Compound & Case & Theory & Remark & Result \\
\hline
rearranged form of amorphous InGaZnO4 with OH, then modified (added HCl: 3.4 per nm²) & recoil ejection of Cl from the surface, kick along the outward normal to the Cl atom, which has 1 Cl-Zn bond to the surface and is outermost, 1.16 nm² cell at 0 K, one trajectory after a recoil of 5.656 eV & r²SCAN molecular dynamics & the fragment may still share charge with the slab where its flight was stopped; a learned potential made the glass & E$_{⊥}$(Cl) at t = 89.8 fs 1.25 eV \\
dimerized Ge(100) (2×1) with a single Cl chemisorbed on every dimer atom & recoil ejection of Cl from the surface, outermost Cl held by 1 Cl-Ge bond to the surface, knocked at 25° to the outward normal with a random open azimuth, 4.607 eV recoil, single trajectory, 1.28 nm² slab cell, 0 K & r²SCAN molecular dynamics & - & E$_{⊥}$(Cl) at t = 12.36 fs 2.87 eV; E$_{⊥}$(Cl) at t = 27.53 fs 1.66 eV; E$_{⊥}$(Cl) at t = 46.31 fs 0.84 eV; E$_{⊥}$(Cl) at t = 73.13 fs 0.45 eV; E$_{⊥}$(Cl) at t = 108.07 fs 0.32 eV \\